{"compound": "the 180° domain wall on (11-20) in R3c LiNbO3", "system": "the Y wall, at -3% biaxial strain across the polar axis", "method": "r2SCAN+rVV10", "DW width 2ξ from tanh fit [Å]": 2.5}